Crystal  System  Functional  Remark  Average ICOHP(H–Ru) (added H at fcc site, bound to 3 Ru) [eV]  Average H-Ru bond order (ICOBI) for added H at an fcc hollow site bonded to 3 Ru
initially bare Ru(0001), after adsorbing 1.3 H per nm²  0.76 nm² cell  r²SCAN+rVV10  from a provisional projection  -1.59  0.23